{"compound": "AlB2-type CaGa2", "space_group": "P6/mmm", "method": "PET-OMAD-S (machine-learned potential)", "remark": "doubtful: it relaxed to a cell whose proportions differ from the given one's by over 8%", "volume [Å³ per atom]": 21.4}